Calculated properties

At the SevenNet-l3i5 (machine-learned potential) level, Hf2WTaO8 [Cmmm] (-2% biaxial strain in the (001) plane) shows a volume of 12.4 Å³ per atom.
According to PBEsol, cubic PdPtSi [F-43m] has a volume of 15.2 Å³ per atom.
At the r2SCAN level, tetragonal NiRuSi2 [P4/mmm] shows a volume of 11.7 Å³ per atom.
According to MACE-MPA-0 (machine-learned potential), tetragonal CuPr2S4 [I4/mmm] (3 GPa) has a volume of 20.9 Å³ per atom.